Simulation summary

- amorphous HfO<sub>2</sub> surface bearing 6.7 OH groups per nm², reaction O-[C3H9Si]* + Hf(NO3)4 → O-Hf(NO3)3* + [C3H9Si]NO3 at a full inhibitor layer of (dimethylamino)trimethylsilane (bound by SiMe3(NMe2) + H* → SiC3H9* + C2H7N; 2.5 per nm²), less one molecule per cell,, 1.19 nm² cell, gas at 10 Pa: transition-state theory on optB88-vdW//r2SCAN+rVV10 (remark: not checked against measurements; one patch of a glass that a learned potential made; with estimated vibrations) common logarithm of the forward reaction rate coefficient (per second, from the adsorbed state) at 250 °C -5.4